First-principles data

[HISS] Ti2Ni2Sn (P42/mnm), (100) surface, 13.5 Å film: N(E) within ~0.2 eV of E_F = 0.387 states/eV per atom
[DFT-PBEsol] IrPt (P4/nmm), (100) surface, 9.6 Å film: N(E) within ~0.2 eV of E_F = 1.431 states/eV per atom
[DFT-r2SCAN] ZnGaSnSb3 (Imm2): N(E) within ~0.2 eV of E_F = 0.018 states/eV per atom
[r2SCAN+rVV10] Sc2Ni2Zn (Immm), (010)-oriented surface, 10.2 Å thin film: N(E) within ~0.2 eV of E_F = 0.770 states/eV per atom
[DFT (LDA)] PdIn4 (P4/nbm), (001)-oriented surface, 11.6 Å thin film: N(E) within ~0.2 eV of E_F = 0.383 states/eV per atom
[r2SCAN+SOC] W2Al (P-3m1), (11-20)-oriented surface, 6.6 Å thin film: N(E) within ~0.2 eV of E_F = 0.517 states/eV per atom
[HSEsol] La3RuIn (P63/mmc), (10-10)-oriented surface, 13.0 Å thin film: N(E) within ~0.2 eV of E_F = 0.539 states/eV per atom
[DFT-PBEsol] Ni3AgSn3 (Cm), (010)-oriented surface, 4.1 Å thin film: N(E) within ~0.2 eV of E_F = 0.841 states/eV per atom
[DFT-HSE06] Ti5In2Bi (I4/mmm), (100)-oriented surface, 10.4 Å thin film: N(E) within ~0.2 eV of E_F = 0.598 states/eV per atom
[SOGGA] NiAl4 (I4/mmm), (110)-oriented surface, 5.9 Å thin film (remark: doubtful): N(E) within ~0.2 eV of E_F = 0.465 states/eV per atom
[DFT-r2SCAN] BaPdGa, (110)-oriented film, film thickness ~10 Å, plane indexed on the ordered lattice, La replacing the outermost Ba atoms: N(E) within ~0.2 eV of E_F = 0.681 states/eV per atom
[HSEsol] Fe2CoNi3 (P-3m1), (11-20)-oriented surface, 7.4 Å thin film (remark: doubtful: the cells may be in different spin or electronic states, so their differences needn't come from the stated change): N(E) within ~0.2 eV of E_F = 0.280 states/eV per atom, near-E_F spin polarization = -3.14 %, largest single-site spin moment (m_max) = 3.427 μ_B